Q: What does r2SCAN+rVV10 give for an N atom (in C6H17HfN3; bonded to 2 C and Hf, and to Si of the surface) of reacted Hf(NMe2)4 (split into C6H17HfN3 (on N and Si), H (on N) and C2H6N (on Si)) on clean (10-10) surface of β-Si3N4 (0.76 nm⁻² coverage) (remark: other products may be lower)?
A: The d_N-C is 1.48 Å, the d_N-Hf is 2.54 Å, the r(N_ads–Si_surf) is 1.81 Å and the height relative to the topmost heavy atom of the surface before adsorption is 2.2 Å.

Q: What does optB88-vdW on rev-vdW-DF2 geometries give for an ordered monolayer of the sulfonic acid C10H5F17O3S (R-SO3H → RSO3* + ½ H2, R = 1H,1H,2H,2H-perfluorodecyl) on adsorbate-free Co(0001) surface (3.81 molecules/nm², 2 per cell) (remark: this kind of calculation missed its lab check; such changes were mostly too negative; noisy by about 0.05 eV)?
A: The change in work function after coating (Δφ) is -0.47 eV.

Q: What does rev-vdW-DF2 give for the band of the antisymmetric Mo-F stretch of F bonded to Mo (the higher in wavenumber of 2 such; one mode per cell) at the reacting site after the step MoF6 → MoF5* + F* on bare iridium (111) substrate (cell area 1.0 nm²) (remark: not checked against measurements; the product may have lower forms)?
A: The IR intensity per cell with the field normal to the surface is 10 km/mol.

Q: What does DFT (r2SCAN) give for layered hexagonal (held flat) AlN with Zn on 25% of the cation sites and Sn on 25% of the cation sites (stress-free, one quasi-random Al24Zn12Sn12N48 cell) (remark: not checked against measurements)?
A: The a is 3.417 Å and the lattice constant c is 4.528 Å.

Q: What does DD-RSH-CAM give for La substituting for Ga in GaInZnO4 (No. 160) (remark: the carriers may be the host's own; a charge may not be stable)?
A: The highest thermodynamically stable charge state is 2 e.

Task: estimate the PBEsol on HSE06 geometries result for Zr substituting for Hf paired with an O-site vacancy in baddeleyite-type HfO2 (charge -1, spin 1/2, on the O site with 4 Hf at a mean 2.20 Å, about C1 symmetry, nucleus: O with 4 Hf at 2.12 to 2.26 Å, 3.89 Å from the atom with the most spin).
Answer: Fermi contact hyperfine coupling a_iso of ¹⁷O -2.98 MHz, ¹⁷O anisotropic hfi parameter (A∥ − a)/2 -3.10 MHz, ¹⁷O nuclear quadrupole coupling e²Qq/h -1.33 MHz and Voronoi atomic spin population ρ 0.043 electrons

Q: What does HSE06 on r2SCAN geometries give for an O atom (bonded to 4 In; 3.80 Å from the defect) at interstitial H (charge +1; as a hydroxyl; nearest metals In at 2.7 Å, Zn at 2.7 Å, Zn at 2.8 Å, In at 2.8 Å and In at 2.9 Å) in amorphous 4:1:1 indium-gallium-zinc oxide (remark: such values missed their lab check; a learned potential made the glass)?
A: The ¹⁷O quadrupole coupling C_Q (eQV_zz/h) is -2.80 MHz.

Q: What does ωB97M-V//r2SCAN+rVV10 give for the reaction Mn* + CNCH3(g) → Mn(CNCH3)* at a top Mn atom (originally bonded to 5 Cl) on MnCl2(10-14) (1.58 nm² cell) (remark: not checked against measurements)?
A: The ΔE of ligand uptake is -0.86 eV.

Task: estimate the r2SCAN+rVV10 with HSE06 band edges result for Sn on Sb's site in Al2SbAs (P-4m2) (an ordered alloy) (remark: such peaks were too low in GaN; this method missed its lab check on levels).
Answer: peak emission energy Eem for electron capture at charge 0 (if radiative) 0.46 eV

Q: What does DFT (r2SCAN) give for an In atom (bonded to 5 O; 2.93 Å from the defect) at an O vacancy (charge +2; the missing O was bonded to 2 In and 1 Zn; nearest metals Zn at 1.5 Å, In at 2.1 Å, Zn at 2.7 Å, In at 2.9 Å and Zn at 3.1 Å) in In-Zn-O in the amorphous phase (In:Zn at. ratio 2:1) (remark: not checked against measurements; a learned potential made the glass; without the cell's charged background, about 0.2 eV higher per unit of positive charge; with the core hole its sign may differ)?
A: The initial-state In 1s core-level binding energy shift relative to the In average in the defect-free film is 0.15 eV and the initial-state In 1s core-level binding energy shift relative to the same atom in the defect-free structure is -0.15 eV.

Q: What does transition-state theory on HSE06-D3(BJ)//r2SCAN+rVV10 give for the reaction O-H* + O-GeMe3* → (O)2GeMe2* + CH4 (later ligand exchange; following O-H* + GeMe4 → O-GeMe3* + CH4; the grafted Ge is bonded to one O of the surface) on OH-covered a-SiO2 with 4.1 OH sites per nm² (1.45 nm² supercell) (remark: r2SCAN+rVV10 missed its lab check on barriers; one patch of a glass that a learned potential made)?
A: The log10 of the barrier-crossing rate constant (k in s⁻¹) at 100 °C is -18.0, the log10 of the barrier-crossing rate constant (k in s⁻¹) at 200 °C is -11.7, the log10 of the barrier-crossing rate constant (k in s⁻¹) at 300 °C is -7.6 and the log10 of the barrier-crossing rate constant (k in s⁻¹) at 400 °C is -4.7.

Q: What does transition-state theory with Eckart tunneling on PW6B95-D3(BJ)//ωB97X-D3(BJ) give for the gas-phase formation of Zr(SiHCl2)F3 and HF from ZrF4 and SiH2Cl2 by silylation (remark: not checked against measurements)?
A: The log10 of the high-pressure-limit rate constant (cm³ molecule⁻¹ s⁻¹) at 100 °C is -41.7, the log10 of the high-pressure-limit rate constant (cm³ molecule⁻¹ s⁻¹) at 200 °C is -35.8, the log10 of the high-pressure-limit rate constant (cm³ molecule⁻¹ s⁻¹) at 300 °C is -31.9 and the log10 of the high-pressure-limit rate constant (cm³ molecule⁻¹ s⁻¹) at 400 °C is -29.2.